Calculated properties

ωB97M-V//r2SCAN+rVV10 gives the reaction CH3* + H* → CH4(g) (recombinative desorption) at two bonded surface atoms (Ga-CH3 and N-H) on otherwise clean GaN(10-10), with one Si atom in the nearest like top site that isn't bonded to the site (1.32 nm² cell) (remark: r2SCAN+rVV10 missed its lab check on barriers) a forward reaction barrier, E_a,fwd of 2.60 eV and a ΔE‡_rev (adsorbed products) of 1.14 eV.
r2SCAN+rVV10 predicts that 1T-HfSe2 monolayer, free-standing, with adjacent upper-face and lower-face Se vacancies at minimum separation and one Pb atom (relaxed adsorption geometry) (remark: the spin state depends on the k-mesh) has a Pb magnetic moment (Hirshfeld) of 0.41 μB and a total spin magnetic moment of 2 μB.
LAK + Landauer transport predicts that H at the Σ3 (111)[1-10] STGB in bcc W (interstitial solute, areal density 1.44 nm⁻²) (remark: the same calculation in r2SCAN missed its lab check on pure metals' clean boundaries; may not be converged) has an added area-specific resistance vs. the undoped boundary of 0.070 fΩ m², a RA of 1.74 fΩ m², a R̄ of 56.2 % and a Landauer conductance per unit area of 0.3229 ×10¹⁵ S/m².
HSE06 on r2SCAN+rVV10 geometries predicts that planar-constrained hexagonal h-AlN with 16.7% of the cations replaced by Mg and 16.7% by Hf (-3% biaxial strain relative to the wurtzite phase's (0001) plane, one Al32Mg8Hf8N48 SQS cell) (remark: not checked against measurements) has an energy above the wurtzite film of 482.6 meV per formula unit.
optB88-vdW//rev-vdW-DF2 gives the reaction SiH3N(CH3)2* → N(CH3)2* + SiH3* on Si-terminated C54-TiSi2(111) precovered with 3.7 N(CH3)2 per nm² (lateral cell area: 1.36 nm²) (remark: the same calculation in rev-vdW-DF2 missed its lab check on clean surfaces' barriers; an adsorbed state may be short-lived; it may split as it lands; the layer rearranges into a higher form than its reference, and a lower one may exist; the barrier may be far too high, as the top wasn't joined to the reactant; no saddle, as the path falls straight to the products) an E_max(proposed path) − E(adsorbed reactant) of 1.11 eV.
HSE06 predicts that a defect pair of substitutional C on the O site and substitutional La on the Zr site in ordered Hf0.5Zr0.5O2 in Pc (polar orthorhombic phase, Hf and Zr in alternate (001) planes, charge 0, spin 1/2, on the O site with 1 Hf and 2 Zr at a mean 2.11 Å, about C1 symmetry, nucleus: O with 2 Hf at 2.15 to 2.18 Å and 2 Zr at 2.15 to 2.36 Å, 2.55 Å from the atom with the most spin) (remark: the sign means little, as η is near 1) has a ¹⁷O quadrupole coupling constant of -1.25 MHz and an asymmetry parameter η of 0.90.
HSE06-D3(BJ)//r2SCAN+rVV10 predicts that the reaction Mg-O-H* + Zr(NMe2)4 → Mg-O-Zr(NMe2)3* + HNMe2 (next cycle's ligand exchange; following O-H* + MgCp2 → O-Mg(C5H5)* + CpH and then O-Mg(C5H5)* + H2O → O-Mg(OH)* + CpH; the grafted Mg is bonded to two O and one OH of the surface) on α-cristobalite SiO2(101) at a hydroxyl coverage of 4.9 nm⁻² (one OH per silanol Si) (lateral cell size 1.63 nm²) (remark: the starting surface has a lower form) has a post-reaction slab LUMO (vs. vacuum, any volatile product removed) of -0.86 eV.
DD-r2SCAN predicts that substitutional C on the O site in baddeleyite (ZrO2) (at the O site with 3 Zr neighbors (average distance 2.09 Å), spin moment 1 μB in the +5 charge state and 0 μB in the +4 charge state, with the +5 charge state in a metastable structure) (remark: it has rearranged away from the named sites; one charge is never the lowest (negative U); the host also self-traps holes; such values missed their lab check) has a vertical optical ionization energy, hole to the valence band, initial charge state +5 of 3.59 eV.